First-principles data

formula & space group & functional & result \\
\hline
MgSbSe$_2$Br & No. 12 & PET-OMat-S (machine-learned potential) & shear modulus (Hill average) 13.80 GPa; Young's modulus (Hill average) 33.95 GPa; Poisson's ratio (Hill average) 0.230; longitudinal speed of sound in a polycrystal 2.910 km/s; transverse speed of sound in a polycrystal 1.722 km/s; elastic Debye temperature 188.4 K \\
CdAu2Al & P4/mmm & PET-OMat-S (machine-learned potential) & shear modulus (Hill average) 13.56 GPa; Young's modulus (Hill average) 38.80 GPa; elastic constant C11 101.9 GPa; elastic constant C12 93.19 GPa; elastic constant C13 84.89 GPa; elastic constant C33 113.5 GPa \\
CoMnLa$_2$Si$_6$ & No. 38 & MACE-MPA-0 (machine-learned potential) & shear modulus (Hill average) 57.31 GPa; Young's modulus (Hill average) 146.9 GPa; highest zone-centre vibration of the computed cell 335.7 cm⁻¹; energy of mixing from LaMnSi3 and LaCoSi3 in the I4mm structure 1.755 meV/atom; Poisson's ratio (Hill average) 0.282; longitudinal speed of sound in a polycrystal 5.928 km/s \\
BeBaSi & No. 62 & PET-OMAD-S (machine-learned potential) & shear modulus (Hill average) 22.11 GPa; Young's modulus (Hill average) 55.92 GPa; Poisson's ratio (Hill average) 0.264; longitudinal speed of sound in a polycrystal 4.192 km/s; transverse speed of sound in a polycrystal 2.373 km/s; elastic Debye temperature 270.2 K \\
GaAl$_6$As$_5$Bi$_2$ & No. 160 & PBEsol & shear modulus (Hill average) 30.08 GPa; Young's modulus (Hill average) 77.23 GPa; elastic constant C11 102.6 GPa; elastic constant C12 41.05 GPa; elastic constant C13 32.52 GPa; elastic constant C33 118.0 GPa \\
Rb$_2$Te$_5$ & No. 12 & PET-OMAD-S (machine-learned potential) & shear modulus (Hill average) 9.64 GPa; Young's modulus (Hill average) 24.53 GPa; Poisson's ratio (Hill average) 0.272; longitudinal speed of sound in a polycrystal 2.450 km/s; transverse speed of sound in a polycrystal 1.371 km/s; elastic Debye temperature 135.9 K \\
AlInSc$_2$N$_4$ & No. 160 & PET-OMAD-S (machine-learned potential) & shear modulus (Hill average) 124.6 GPa; Young's modulus (Hill average) 310.6 GPa; elastic constant C11 386.3 GPa; elastic constant C12 123.5 GPa; elastic constant C13 99.73 GPa; elastic constant C33 415.5 GPa \\
AuBa$_2$As & No. 160 & PBEsol & shear modulus (Hill average) 12.98 GPa; Young's modulus (Hill average) 33.67 GPa; elastic constant C11 44.29 GPa; elastic constant C12 21.45 GPa; elastic constant C13 18.56 GPa \\
Ti$_2$Nb$_3$TaC$_3$ & No. 156 & PET-MAD-S 1.6 (machine-learned potential) & shear modulus (Hill average) 52.81 GPa; Young's modulus (Hill average) 145.0 GPa; elastic constant C11 350.5 GPa; elastic constant C12 104.1 GPa; elastic constant C13 112.7 GPa; elastic constant C33 344.7 GPa \\
AlMg$_2$LiSe$_4$ & No. 82 & optB88-vdW & shear modulus (Hill average) 17.89 GPa; Young's modulus (Hill average) 47.15 GPa; elastic constant C11 57.71 GPa; elastic constant C12 37.33 GPa; elastic constant C13 35.49 GPa \\
Ag2AsGaO4 & P-3m1 & MACE-MPA-0 (machine-learned potential) & shear modulus (Hill average) 38.24 GPa; Young's modulus (Hill average) 102.9 GPa; elastic constant C11 145.9 GPa; elastic constant C12 68.49 GPa; elastic constant C13 75.75 GPa; elastic constant C33 328.7 GPa \\
Pt$_6$TaSi$_4$ & No. 187 & PET-OMat-S (machine-learned potential) & shear modulus (Hill average) 40.87 GPa; Young's modulus (Hill average) 114.5 GPa; elastic constant C11 242.9 GPa; elastic constant C12 173.4 GPa; elastic constant C13 163.0 GPa; elastic constant C33 244.1 GPa \\
Au$_3$HgTa$_4$Zr$_4$ & No. 107 & MACE-MPA-0 (machine-learned potential) & shear modulus (Hill average) 46.91 GPa; Young's modulus (Hill average) 126.5 GPa; elastic constant C11 206.1 GPa; elastic constant C12 82.38 GPa; elastic constant C13 117.8 GPa; elastic constant C33 211.3 GPa \\
NbZr2TiN4 & Pmm2 & SevenNet-l3i5 (machine-learned potential) & shear modulus (Hill average) 139.8 GPa; Young's modulus (Hill average) 356.3 GPa; Poisson's ratio (Hill average) 0.274; longitudinal speed of sound in a polycrystal 7.987 km/s; transverse speed of sound in a polycrystal 4.456 km/s; elastic Debye temperature 660.6 K \\
Cd5S2Se2Te & R3m & PET-OMat-S+D3(BJ) (machine-learned potential) & shear modulus (Hill average) 13.71 GPa; Young's modulus (Hill average) 37.68 GPa; elastic constant C11 70.06 GPa; elastic constant C12 43.31 GPa; elastic constant C13 35.89 GPa; elastic constant C33 80.80 GPa \\
In3GaAsSb3 & R3m & MACE-MPA-0 (machine-learned potential) & shear modulus (Hill average) 19.55 GPa; Young's modulus (Hill average) 51.20 GPa; elastic constant C11 77.07 GPa; elastic constant C12 31.72 GPa; elastic constant C13 26.14 GPa; elastic constant C33 80.50 GPa \\
NaBeAs & P4/nmm & PET-OMat-S (machine-learned potential) & shear modulus (Hill average) 30.01 GPa; Young's modulus (Hill average) 73.24 GPa; elastic constant C11 110.8 GPa; elastic constant C12 21.39 GPa; elastic constant C13 21.45 GPa; elastic constant C33 58.82 GPa \\
ScIn2AlN4 & R3m & PBEsol & shear modulus (Hill average) 118.2 GPa; Young's modulus (Hill average) 297.2 GPa; elastic constant C11 377.9 GPa; elastic constant C12 133.4 GPa; elastic constant C13 100.2 GPa \\
ordered ZnS$_{0.8}$Se$_{0.2}$ & No. 82 & PET-OMAD-S (machine-learned potential) & shear modulus (Hill average) 32.19 GPa; Young's modulus (Hill average) 84.16 GPa; elastic constant C11 108.1 GPa; elastic constant C12 50.63 GPa; elastic constant C13 59.83 GPa; elastic constant C33 98.65 GPa \\
ZrTa2W3 & P4/mmm & SevenNet-0 (machine-learned potential) & shear modulus (Hill average) 34.03 GPa; Young's modulus (Hill average) 97.12 GPa; elastic constant C11 269.8 GPa; elastic constant C12 200.5 GPa; elastic constant C13 201.9 GPa; elastic constant C33 248.6 GPa \\
YSrB2O6 & R-3 & PBEsol & shear modulus (Hill average) 32.49 GPa; Young's modulus (Hill average) 86.96 GPa; elastic constant C11 164.5 GPa; elastic constant C12 73.99 GPa; elastic constant C13 69.78 GPa; elastic constant C33 91.55 GPa \\
Y3Sc3CuSi2 & P-62m & PET-MAD-S 1.6 (machine-learned potential) & shear modulus (Hill average) 32.44 GPa; Young's modulus (Hill average) 84.20 GPa; elastic constant C11 104.2 GPa; elastic constant C12 50.72 GPa; elastic constant C13 56.33 GPa; elastic constant C33 90.40 GPa \\
LaYV2O8 & I-4 & PET-OMAD-S (machine-learned potential) & shear modulus (Hill average) 47.50 GPa; Young's modulus (Hill average) 127.0 GPa; highest zone-centre vibration of the computed cell 812.1 cm⁻¹; energy of mixing from YVO4 and LaVO4 in the I41/a structure 18.12 meV/atom; Poisson's ratio (Hill average) 0.337; longitudinal speed of sound in a polycrystal 6.178 km/s \\
SnAl$_2$Te & No. 122 & PET-OMat-S (machine-learned potential) & shear modulus (Hill average) 23.37 GPa; Young's modulus (Hill average) 58.43 GPa; elastic constant C11 60.23 GPa; elastic constant C12 29.53 GPa; elastic constant C13 27.19 GPa; elastic constant C33 62.36 GPa \\